Relaxed structures from a DFT study of Tl on Si's site at the 30° Shockley partial in Si (Fd-3m)

They can include metastable forms and reference structures, such as a clean host or a free molecule. Learned potentials proposed many of the starting structures, and made any amorphous part.

The defect in the dipole's cell (Si575Tl, charge -1), relaxed in r2SCAN:
576
Lattice="20.5541 -18.8822 0.9265 19.5229 18.8822 -0.7957 0 0 15.3992" pbc="T T T"
Si 11.993 9.03 -0.318
Si 27.566 9.827 -0.266
Si 16.501 5.887 -0.151
Si 25.384 6.669 -0.175
Si 25.362 9.018 -0.184
Si 14.236 9.804 -0.199
Si 14.263 12.168 -0.177
Si 16.551 3.531 -0.085
Si 23.228 3.528 -0.07
Si 23.174 5.881 -0.124
Si 18.726 6.666 -0.123
Si 18.708 9.023 -0.139
Si 20.931 9.806 -0.135
Si 20.94 12.162 -0.106
Si 23.159 12.949 -0.132
Si 16.504 12.952 -0.115
Si 23.196 15.305 -0.067
Si 21.02 2.74 -0.045
Si 16.566 15.312 -0.045
Si 18.809 16.105 -0.015
Si 12.38 -0.411 0.139
Si 18.913 -0.398 0.081
Si 14.551 0.389 0.067
Si 21.117 0.385 0.062
Si 12.422 -2.778 0.265
Si 25.748 -2.751 0.257
Si 28.082 -6.666 0.405
Si 10.288 -6.035 0.434
Si 10.284 -3.727 0.435
Si 30.316 -3.456 0.448
Si 30.32 -5.843 0.509
Si 8.047 -6.724 0.554
Si 5.879 -2.771 0.669
Si 32.592 -2.72 0.818
Si 5.957 -0.39 0.846
Si 3.794 0.41 0.938
Si 39.581 -0.411 1.072
Si 37.398 0.395 1.124
Si 4.066 2.764 1.161
Si 6.333 3.53 1.242
Si 32.818 -0.374 1.251
Si 6.377 5.894 1.319
Si 33.116 3.602 1.424
Si 33.131 5.943 1.474
Si 8.627 6.647 1.519
Si 28.687 6.75 1.627
Si 28.679 9.08 1.643
Si 10.876 9.839 1.581
Si 9.189 -0.624 1.714
Si 10.951 2.695 1.68
Si 30.902 2.885 1.652
Si 13.137 5.88 1.68
Si 26.501 5.9 1.744
Si 15.36 9.025 1.738
Si 13.174 3.517 1.762
Si 26.546 3.544 1.793
Si 19.843 5.88 1.811
Si 15.369 6.664 1.759
Si 22.06 6.663 1.801
Si 22.038 9.016 1.787
Si 17.591 9.807 1.783
Si 24.254 9.799 1.75
Si 24.254 12.148 1.775
Si 17.61 12.167 1.811
Si 19.84 12.951 1.829
Si 17.68 2.743 1.863
Si 24.346 2.745 1.859
Si 19.897 3.525 1.869
Si 19.894 15.308 1.9
Si 22.119 16.106 1.884
Si 15.594 -0.4 2.041
Si 22.249 -0.402 1.99
Si 28.818 -0.378 1.958
Si 11.247 0.368 2.036
Si 17.799 0.39 2.003
Si 24.445 0.389 1.961
Si 17.97 -16.116 2.092
Si 20.193 -15.319 2.077
Si 20.241 -12.962 2.15
Si 20.173 -3.538 2.115
Si 15.724 -2.753 2.128
Si 22.389 -2.755 2.122
Si 15.819 -12.16 2.201
Si 22.47 -12.178 2.167
Si 15.82 -9.811 2.228
Si 22.486 -9.819 2.197
Si 18.035 -9.028 2.192
Si 24.718 -9.04 2.245
Si 18.012 -6.675 2.18
Si 24.707 -6.678 2.224
Si 13.57 -5.903 2.243
Si 20.229 -5.892 2.171
Si 13.526 -3.551 2.192
Si 26.898 -3.527 2.223
Si 30.885 0.618 2.245
Si 11.386 -9.061 2.35
Si 26.938 -5.891 2.303
Si 9.171 -2.883 2.326
Si 29.123 -2.706 2.307
Si 29.201 -9.853 2.404
Si 11.374 -6.724 2.372
Si 31.45 -6.662 2.466
Si 6.941 -5.953 2.498
Si 6.962 -3.615 2.544
Si 33.7 -5.905 2.658
Si 33.742 -3.538 2.727
Si 7.262 0.367 2.695
Si 36.015 -2.774 2.811
Si 2.736 -0.408 2.86
Si 0.551 0.398 2.911
Si 36.297 -0.418 3.026
Si 34.126 0.38 3.101
Si 7.479 2.707 3.15
Si 34.198 2.761 3.301
Si 32.027 6.713 3.421
Si 9.749 3.434 3.536
Si 29.793 3.72 3.548
Si 9.754 5.825 3.478
Si 29.783 6.03 3.546
Si 11.994 9.029 3.534
Si 11.989 6.649 3.579
Si 14.233 9.812 3.648
Si 27.574 9.829 3.591
Si 14.318 2.736 3.729
Si 27.653 2.77 3.72
Si 16.496 5.88 3.7
Si 23.179 5.884 3.726
Si 18.722 6.664 3.728
Si 25.389 6.676 3.676
Si 18.707 9.021 3.711
Si 25.365 9.027 3.667
Si 20.932 9.806 3.716
Si 14.254 12.181 3.67
Si 20.947 12.163 3.742
Si 16.497 12.953 3.737
Si 23.169 12.95 3.717
Si 21.023 2.742 3.804
Si 16.545 3.523 3.768
Si 23.231 3.53 3.78
Si 16.55 15.313 3.812
Si 23.22 15.308 3.78
Si 18.792 16.105 3.836
Si 18.943 -0.397 3.923
Si 25.52 -0.397 3.921
Si 14.437 0.387 3.948
Si 21.141 0.388 3.907
Si 27.697 0.401 3.858
Si 21.281 -16.115 3.994
Si 16.884 -15.317 4.04
Si 23.521 -15.32 4.02
Si 19.051 -2.751 4.029
Si 12.225 -0.428 4.046
Si 16.915 -12.96 4.108
Si 23.577 -12.961 4.095
Si 19.135 -12.174 4.083
Si 19.144 -9.817 4.113
Si 21.367 -9.034 4.118
Si 21.349 -6.677 4.104
Si 16.9 -5.893 4.106
Si 23.574 -5.898 4.133
Si 16.845 -3.541 4.053
Si 23.523 -3.541 4.068
Si 12.415 -2.773 4.123
Si 25.743 -2.745 4.111
Si 25.819 -12.186 4.161
Si 12.507 -9.836 4.243
Si 25.844 -9.819 4.183
Si 14.711 -9.03 4.163
Si 14.69 -6.681 4.155
Si 28.084 -9.038 4.301
Si 28.092 -6.658 4.254
Si 10.243 -5.912 4.293
Si 10.225 -3.551 4.3
Si 30.343 -3.45 4.293
Si 8.04 -6.712 4.411
Si 30.332 -5.839 4.352
Si 5.921 -2.789 4.512
Si 6.144 -0.428 4.635
Si 32.632 -2.734 4.652
Si 3.941 0.392 4.742
Si 30.937 0.615 4.713
Si 39.508 -0.408 4.946
Si 32.995 -0.401 5.004
Si 37.317 0.394 5.005
Si 4.087 2.757 5.001
Si 6.349 3.521 5.076
Si 6.387 5.889 5.16
Si 33.135 3.608 5.251
Si 33.138 5.947 5.323
Si 30.931 2.868 5.378
Si 8.632 6.648 5.364
Si 10.876 9.844 5.43
Si 10.923 2.681 5.545
Si 13.127 5.869 5.535
Si 28.691 6.733 5.504
Si 28.682 9.068 5.503
Si 13.159 3.502 5.617
Si 26.542 3.546 5.646
Si 26.498 5.899 5.597
Si 15.363 6.658 5.608
Si 22.061 6.664 5.65
Si 15.357 9.02 5.582
Si 22.036 9.016 5.638
Si 17.59 9.804 5.632
Si 24.251 9.798 5.603
Si 24.249 12.146 5.631
Si 28.991 -0.352 5.709
Si 17.684 2.744 5.711
Si 24.343 2.745 5.713
Si 19.899 3.527 5.718
Si 19.844 5.881 5.66
Si 17.612 12.164 5.657
Si 19.842 12.951 5.674
Si 19.897 15.309 5.741
Si 22.126 16.108 5.722
Si 15.626 -0.401 5.847
Si 17.819 0.392 5.827
Si 24.432 0.39 5.836
Si 20.185 -15.319 5.932
Si 22.237 -0.402 5.856
Si 17.957 -16.118 5.95
Si 20.236 -12.961 6.002
Si 15.824 -12.157 6.048
Si 22.466 -12.173 6.019
Si 22.487 -9.813 6.047
Si 18.036 -9.027 6.043
Si 18.012 -6.674 6.033
Si 20.228 -5.892 6.023
Si 13.532 -3.556 6.041
Si 20.172 -3.537 5.966
Si 15.728 -2.755 5.97
Si 22.387 -2.755 5.973
Si 11.09 0.349 5.987
Si 15.821 -9.808 6.079
Si 24.721 -9.032 6.096
Si 24.716 -6.668 6.073
Si 13.574 -5.909 6.085
Si 26.95 -5.876 6.15
Si 26.919 -3.506 6.069
Si 29.158 -2.687 6.144
Si 11.386 -9.068 6.173
Si 11.377 -6.731 6.171
Si 29.203 -9.851 6.252
Si 31.446 -6.655 6.319
Si 9.144 -2.872 6.306
Si 6.932 -5.949 6.357
Si 6.942 -3.615 6.426
Si 33.695 -5.901 6.515
Si 33.735 -3.533 6.596
Si 2.792 -0.405 6.649
Si 36.001 -2.768 6.672
Si 0.603 0.398 6.709
Si 7.096 0.396 6.651
Si 36.185 -0.403 6.913
Si 9.145 -0.62 6.963
Si 33.984 0.412 7.005
Si 7.45 2.725 7.021
Si 34.163 2.776 7.161
Si 9.746 5.831 7.332
Si 32.027 6.715 7.271
Si 9.733 3.443 7.393
Si 29.849 3.565 7.379
Si 29.821 5.92 7.38
Si 11.984 6.651 7.43
Si 11.992 9.031 7.383
Si 27.563 9.833 7.433
Si 16.5 5.888 7.549
Si 25.384 6.668 7.529
Si 25.362 9.018 7.517
Si 14.236 9.804 7.494
Si 14.262 12.168 7.512
Si 27.836 0.413 7.647
Si 14.331 2.737 7.575
Si 27.664 2.763 7.562
Si 16.551 3.532 7.616
Si 23.229 3.529 7.633
Si 23.173 5.881 7.576
Si 18.725 6.667 7.578
Si 18.707 9.024 7.562
Si 20.93 9.807 7.567
Si 20.938 12.164 7.595
Si 23.158 12.95 7.569
Si 16.502 12.952 7.582
Si 23.194 15.307 7.634
Si 25.622 -0.392 7.729
Si 21.02 2.739 7.655
Si 16.561 15.312 7.657
Si 18.805 16.106 7.679
Si 21.291 -16.115 7.837
Si 12.379 -0.411 7.841
Si 18.908 -0.399 7.78
Si 14.549 0.389 7.769
Si 21.111 0.385 7.761
Si 16.864 -15.32 7.895
Si 23.531 -15.322 7.86
Si 23.583 -12.963 7.938
Si 19.13 -12.175 7.935
Si 16.838 -3.538 7.904
Si 23.531 -3.534 7.914
Si 19.046 -2.752 7.879
Si 16.908 -12.962 7.961
Si 25.825 -12.192 8.005
Si 19.145 -9.818 7.963
Si 25.846 -9.823 8.03
Si 14.705 -9.034 8.014
Si 21.369 -9.032 7.969
Si 14.68 -6.684 8.008
Si 21.354 -6.675 7.953
Si 16.891 -5.892 7.957
Si 23.58 -5.892 7.981
Si 12.422 -2.778 7.965
Si 25.755 -2.742 7.955
Si 12.492 -9.821 8.093
Si 28.084 -9.038 8.149
Si 28.09 -6.657 8.105
Si 10.287 -6.034 8.135
Si 10.284 -3.726 8.136
Si 30.325 -5.832 8.206
Si 30.333 -3.441 8.153
Si 8.045 -6.72 8.254
Si 5.877 -2.769 8.372
Si 32.61 -2.723 8.522
Si 5.955 -0.389 8.548
Si 3.791 0.41 8.638
Si 39.578 -0.409 8.752
Si 37.396 0.396 8.796
Si 32.848 -0.379 8.919
Si 4.065 2.765 8.861
Si 6.333 3.531 8.942
Si 6.377 5.895 9.018
Si 33.112 3.601 9.127
Si 33.132 5.94 9.176
Si 8.626 6.649 9.217
Si 30.904 2.867 9.333
Si 28.696 6.733 9.303
Si 28.683 9.066 9.327
Si 10.874 9.844 9.28
Si 9.188 -0.624 9.418
Si 10.951 2.695 9.38
Si 13.136 5.88 9.381
Si 26.508 5.89 9.441
Si 15.357 9.029 9.436
Si 13.174 3.517 9.462
Si 26.561 3.533 9.502
Si 19.844 5.88 9.511
Si 15.368 6.668 9.459
Si 22.061 6.663 9.502
Si 22.038 9.016 9.488
Si 17.59 9.81 9.484
Si 24.254 9.799 9.451
Si 24.254 12.148 9.475
Si 17.606 12.169 9.512
Si 19.836 12.954 9.529
Si 28.85 -0.371 9.639
Si 24.465 0.387 9.638
Si 17.68 2.743 9.563
Si 24.356 2.743 9.556
Si 19.898 3.525 9.569
Si 19.887 15.311 9.6
Si 22.113 16.107 9.583
Si 15.595 -0.4 9.742
Si 22.264 -0.402 9.675
Si 11.247 0.369 9.737
Si 17.8 0.391 9.704
Si 17.964 -16.116 9.794
Si 20.189 -15.319 9.776
Si 20.241 -12.962 9.848
Si 20.176 -3.537 9.812
Si 15.724 -2.754 9.828
Si 22.392 -2.754 9.818
Si 30.926 0.602 9.819
Si 15.819 -12.16 9.901
Si 22.47 -12.178 9.866
Si 15.82 -9.811 9.928
Si 22.487 -9.818 9.895
Si 18.035 -9.027 9.891
Si 24.719 -9.038 9.943
Si 18.014 -6.674 9.878
Si 24.71 -6.676 9.922
Si 13.569 -5.905 9.941
Si 20.23 -5.891 9.868
Si 13.527 -3.552 9.891
Si 26.905 -3.519 9.919
Si 11.387 -9.064 10.047
Si 26.941 -5.884 10.002
Si 9.17 -2.884 10.027
Si 29.128 -2.695 10.006
Si 29.2 -9.851 10.102
Si 11.375 -6.727 10.07
Si 31.447 -6.654 10.168
Si 6.941 -5.953 10.2
Si 6.961 -3.615 10.245
Si 33.704 -5.919 10.352
Si 33.755 -3.562 10.425
Si 7.259 0.367 10.396
Si 36.016 -2.768 10.513
Si 2.722 -0.406 10.557
Si 0.533 0.398 10.607
Si 36.321 -0.412 10.703
Si 34.161 0.377 10.774
Si 7.478 2.707 10.85
Si 34.182 2.757 11.013
Si 32.026 6.712 11.122
Si 9.748 3.435 11.236
Si 29.802 3.716 11.242
Si 9.753 5.826 11.177
Si 29.781 6.023 11.228
Si 11.992 9.032 11.233
Si 11.988 6.651 11.278
Si 14.232 9.814 11.35
Si 27.58 9.815 11.284
Si 14.318 2.736 11.428
Si 27.67 2.749 11.428
Si 16.495 5.883 11.4
Si 23.184 5.88 11.424
Si 18.722 6.665 11.428
Si 25.396 6.672 11.373
Si 18.707 9.022 11.41
Si 25.369 9.022 11.364
Si 20.931 9.807 11.415
Si 14.251 12.182 11.375
Si 20.945 12.165 11.442
Si 16.494 12.957 11.439
Si 23.167 12.951 11.416
Si 21.029 2.741 11.502
Si 16.544 3.525 11.467
Si 23.238 3.526 11.477
Si 16.546 15.317 11.516
Si 23.216 15.309 11.478
Si 18.787 16.108 11.539
Si 18.954 -0.396 11.619
Si 25.522 -0.4 11.602
Si 14.438 0.386 11.649
Si 21.157 0.387 11.599
Si 27.703 0.375 11.559
Si 21.276 -16.116 11.693
Si 16.869 -15.319 11.743
Si 23.517 -15.322 11.719
Si 19.056 -2.75 11.727
Si 12.227 -0.429 11.746
Si 16.916 -12.96 11.808
Si 23.575 -12.963 11.794
Si 19.135 -12.174 11.782
Si 19.144 -9.817 11.812
Si 21.366 -9.035 11.817
Si 21.347 -6.679 11.802
Si 16.902 -5.892 11.804
Si 23.572 -5.901 11.831
Si 16.848 -3.539 11.752
Si 23.524 -3.543 11.765
Si 12.415 -2.774 11.822
Si 25.742 -2.751 11.809
Si 25.817 -12.188 11.86
Si 12.508 -9.839 11.941
Si 25.843 -9.821 11.882
Si 14.712 -9.029 11.862
Si 14.692 -6.68 11.854
Si 28.083 -9.038 11.999
Si 28.092 -6.658 11.954
Si 10.244 -5.915 11.992
Si 10.225 -3.555 11.999
Si 30.341 -3.429 11.998
Si 8.044 -6.723 12.106
Si 30.328 -5.823 12.054
Si 5.919 -2.79 12.212
Si 6.136 -0.428 12.335
Si 32.66 -2.774 12.355
Si 3.929 0.392 12.442
Tl 30.971 0.553 12.539
Si 33.235 -0.528 12.697
Si 39.495 -0.406 12.651
Si 37.301 0.391 12.712
Si 4.084 2.756 12.7
Si 6.346 3.521 12.775
Si 6.385 5.889 12.859
Si 33.138 3.652 12.962
Si 33.163 5.975 13.023
Si 30.928 3.023 13.131
Si 8.631 6.647 13.063
Si 10.874 9.845 13.13
Si 10.923 2.681 13.244
Si 13.127 5.87 13.233
Si 28.698 6.722 13.201
Si 28.686 9.058 13.202
Si 13.159 3.502 13.316
Si 26.546 3.542 13.34
Si 26.502 5.896 13.296
Si 15.362 6.66 13.308
Si 22.063 6.662 13.347
Si 15.356 9.022 13.284
Si 22.038 9.015 13.335
Si 17.59 9.805 13.332
Si 24.253 9.796 13.3
Si 24.25 12.145 13.329
Si 17.686 2.744 13.409
Si 24.348 2.743 13.412
Si 19.902 3.526 13.415
Si 19.846 5.88 13.358
Si 17.611 12.165 13.357
Si 19.841 12.952 13.374
Si 19.897 15.31 13.441
Si 22.125 16.108 13.422
Si 15.631 -0.401 13.546
Si 28.83 -0.443 13.489
Si 17.826 0.392 13.524
Si 24.444 0.388 13.531
Si 17.95 -16.121 13.649
Si 20.178 -15.323 13.632
Si 22.248 -0.401 13.555
Si 20.231 -12.966 13.701
Si 22.46 -12.181 13.719
Si 15.841 -12.132 13.747
Si 22.478 -9.824 13.746
Si 18.045 -9.015 13.743
Si 18.017 -6.666 13.733
Si 20.233 -5.887 13.722
Si 13.533 -3.557 13.74
Si 20.177 -3.534 13.665
Si 15.73 -2.755 13.669
Si 22.392 -2.754 13.671
Si 11.09 0.349 13.686
Si 15.832 -9.79 13.778
Si 24.709 -9.049 13.795
Si 24.697 -6.692 13.771
Si 13.575 -5.909 13.784
Si 26.924 -5.911 13.849
Si 26.889 -3.557 13.77
Si 11.387 -9.07 13.871
Si 11.378 -6.733 13.871
Si 29.104 -2.744 13.855
Si 29.201 -9.852 13.951
Si 31.443 -6.654 14.018
Si 9.144 -2.873 14.004
Si 6.935 -5.956 14.053
Si 6.943 -3.62 14.123
Si 33.694 -5.909 14.229
Si 33.739 -3.546 14.306
Si 7.095 0.395 14.348
Si 35.997 -2.764 14.378
Si 2.784 -0.405 14.353
Si 0.592 0.397 14.416
Si 9.144 -0.621 14.659
Si 36.193 -0.403 14.651
Si 33.993 0.402 14.726
Si 7.449 2.725 14.72
Si 34.159 2.774 14.853
Si 9.746 5.831 15.031
Si 32.028 6.721 14.97
Si 9.733 3.443 15.092
Si 29.829 3.608 15.111
Si 29.812 5.95 15.112
Si 11.985 6.651 15.128
Si 14.332 2.736 15.274
Si 27.656 2.765 15.264
Si 27.777 0.41 15.382
Si 21.289 -16.116 15.536
Si 25.586 -0.398 15.463
Si 16.86 -15.322 15.595
Si 23.529 -15.324 15.56
Si 23.58 -12.966 15.638
Si 19.13 -12.176 15.636
Si 16.84 -3.536 15.604
Si 23.525 -3.54 15.617
Si 19.048 -2.751 15.579
Si 16.909 -12.961 15.659
Si 25.822 -12.195 15.705
Si 19.144 -9.818 15.663
Si 25.842 -9.827 15.73
Si 14.707 -9.03 15.714
Si 21.367 -9.035 15.669
Si 14.682 -6.681 15.708
Si 21.351 -6.677 15.654
Si 16.893 -5.89 15.656
Si 23.575 -5.898 15.681
Si 12.493 -9.817 15.795
Si 28.081 -9.045 15.85
